First-principles data

[r2SCAN+rVV10] Mg2CdZnS4 (I-42m): largest eigenvalue of κ_lat (r2SCAN, phonon BTE, T = 300 K) = 10.60 W/m-K
[DFT-r2SCAN] V6Mo (R-3), (3-2-12) surface: electron work function = 3.89 eV